Cm4Po3S4 in C2/m; r2SCAN+rVV10; effective mass of electrons in the [10−1] direction 0.11 m₀; electron effective mass along b 6.7 m₀; effective mass of electrons in the [101] direction 10 m₀
LiTlTcBr6 in P-31c; r2SCAN+rVV10 shifted to the HSE06 gap; refractive index n (λ → ∞) 2.23; high-frequency dielectric constant ε_∞ 4.98; refractive index at a wavelength of 589 nm 2.62; long-wavelength refractive-index anisotropy 0.045; birefringence at a wavelength of 589 nm 0.137; direct absorption onset at α = 1 μm⁻¹ 2.21 eV
InGa2Sb3 in Cc, 121Sb Mössbauer spectrum; r2SCAN+rVV10; mean IS (vs. InSb) 0.62 mm/s
La2Rh3SnGe4 in P-4m2; r2SCAN meta-GGA; imaginary dielectric function ε_2 (interband only) at 3 eV 12; imaginary dielectric function ε_2 (interband only) at 5 eV 9.9